{"formula": "Cl4 O1 Ru4 S3", "sg": "P3m1", "xc": "BEEF-vdW", "remark": "doubtful: it relaxed to a cell whose proportions differ from the given one's by over 8%", "cell volume per atom [Å3/atom]": 20}